r2SCANh predicts that Ba8Sr8ZrTi15O48 (Imm2) has a computed Eg^SOC of 3.14 eV, a density of 5.62 g/cm3 and a ΔE vs. competing phases of 15 meV per atom.
r2SCANh gives TlAg7Cd16Ga8S32 (Cm) a computed Eg^SOC of 1.81 eV, a density of 4.75 g/cm3 and a ΔE vs. competing phases of 14 meV per atom.
HSE gives Cu6TaNbTe8 (P-4m2) a computed Eg^SOC of 1.44 eV.
r2SCANh predicts that Sc15W16SbN48 (R3) has a computed Eg^SOC of 0.92 eV, a density of 7.92 g/cm3 and a ΔE vs. competing phases of 85 meV per atom.